First-principles data

- intermetallic Mg2AgGa3 (space group Pmm2): r2SCAN density of states at the Fermi energy 0.31 per eV per atom
- intermetallic Zr7Bi4 (space group C2/m): r2SCAN density of states at the Fermi energy 0.56 per eV per atom
- intermetallic RuPt (space group R-3m): r2SCAN density of states at the Fermi energy 0.86 per eV per atom
- La2Al7 (space group P-3m1): r2SCAN density of states at the Fermi energy 0.34 per eV per atom
- intermetallic Zr7Ag (space group Fm-3m): r2SCAN density of states at the Fermi energy 1.75 per eV per atom
- intermetallic MoCoIr2 (space group Cmcm): r2SCAN density of states at the Fermi energy 0.52 per eV per atom
- intermetallic Cu2Au5In (space group I4/mmm): r2SCAN density of states at the Fermi energy 0.28 per eV per atom
- LaYMg6 (space group P-6m2): r2SCAN density of states at the Fermi energy 0.85 per eV per atom